DFT results

TiNF₂(a) → TiF₂(a) + N(a) step on the TiN(100) slab with a terminating layer of N and Ti atoms by RPBE//rev-vdW-DF2 (remark: this method puts whole depositions too far uphill) → ΔEr (each adsorbed species calculated separately) 2.65 eV